First-principles data

1. Y₂C [P3̄m1]: r2SCAN+rVV10 net magnetic moment μ 0.00 μ_B/atom